Calculated properties

With r2SCAN+U, we obtain for K3SrPu2O9 in Cm a net spin moment with SOC of 0.92 μB per formula unit.
Calculations on Ba3Si23 in Pm-3n with r2SCAN yield a shear modulus of elasticity of 53.0 GPa, a modulus of elasticity of 132 GPa, a Poisson's ratio (μ) of 0.24, a ρ of 3.25 g/cm3, a bulk modulus (K) of 84.3 GPa and a Ranganathan–Ostoja-Starzewski anisotropy index of 0.00.
Calculations on Nb2CoAl3 in P63/mmc with r2SCAN yield a Nb 4d electron count per atom (filled states) of 4.3, an occupied Nb 4d band centre relative to EF of -1.89 eV, a Co 3d electron count per atom (filled states) of 7.9, an occupied Co 3d band centre relative to EF of -1.93 eV, an Al 3p electron count per atom (filled states) of 2.3 and an occupied Al 3p band centre relative to EF of -3.56 eV.
Calculations on Np2Pt2In in P4/mbm with r2SCAN yield a density of states at the Fermi level of 0.69 per eV per atom.
Calculations on KAg2Sb2 in C2/m with r2SCAN+rVV10 yield an EFG tensor eigenvalue Vzz for Sb of 21.4 ×10²¹ V/m², a Sb-site field-gradient asymmetry parameter of 0.18, a Sb quadrupolar coupling magnitude of 282 MHz and a maximum antimony nuclear quadrupole resonance (NQR) frequency of 83.9 MHz.
With r2SCAN, we obtain for LaZn2Ge2 in I4/mmm a CIELAB lightness L* of 82, an a* (CIELAB colour) of 1, a CIE b* of 3 and a C* value in CIELAB color space of 3.
Calculations on C12H20Cl2PdS2 in P-1 with r2SCAN+rVV10 yield a m*h,a of 10 mₑ.
Calculations on BaAu4Sn4 in C2/m with r2SCAN yield an E_form of -0.35 eV per atom.
With r2SCAN+rVV10, we obtain for BaAu2SnSe4 in C222_1 an a-axis electron effective mass of 0.43 mₑ, an electron m* (∥ c) of 0.44 mₑ and a conduction-band effective mass along b of 0.66 mₑ.
With r2SCAN, we obtain for RhIr2Ga3 in P4/mmm an average QTAIM charge of Rh of -0.64 e, an average QTAIM charge of Ir of -0.89 e and an average QTAIM charge of Ga of 0.81 e.
Calculations on Ti4CSb2N in P-3m1 with r2SCAN yield a compression modulus of 153 GPa.
Calculations on Pt9Cu2Au in P4/mmm with r2SCAN yield a volume-normalized absorption cross section of a small nanosphere in water (400–700 nm) of 14 μm²/μm³ and a volume-normalized absorption cross section of a small nanosphere in water (700–1350 nm) of 2.3 μm²/μm³.
Calculations on NbRuGe in Pnma with r2SCAN yield a R at λ = 450 nm of 54 %, a R at λ = 550 nm of 55 %, a R at λ = 633 nm of 55 % and a R at λ = 650 nm of 55 %.
Calculations on Fr2As2P in Fmmm with r2SCAN+rVV10 yield a dNN(As–P) of 2.27 Å and a dNN(Fr–As) of 3.73 Å.
With r2SCAN, we obtain for Zr6IrZn5 in Cmmm an average QTAIM charge of Zr of 1.25 e, an average QTAIM charge of Ir of -2.38 e and an average QTAIM charge of Zn of -1.02 e.
With r2SCAN, we obtain for MnFeCrSe4 in P4_122 a 3d-projected local density of states at the Fermi level per eV per manganese atom of 0.005, a 3d-projected local density of states at the Fermi level per eV per iron atom of 0.35, a 3d-projected local density of states at the Fermi level per eV per chromium atom of 0.021 and a 4p-projected local density of states at the Fermi level per eV per selenium atom of 0.009.